{"formula": "methylated amorphous SiO2 (a model of SiOCH), with 2.8 Si-CH3 and 1.4 OH per nm²", "case": "SiH3(NSi2H6) adsorbed, 1.45 nm² cell", "xc": "r²SCAN+rVV10", "remark": "one patch of a glass that a learned potential made; the slab may have a lower form", "change in the cell's dipole moment on adsorption (positive if its positive end points outward) [e Å]": -0.06, "zero-point correction to the adsorption energy [eV]": 0.03, "harmonic entropy of adsorption (250 °C, 1 bar) [J/(mol K)]": -164}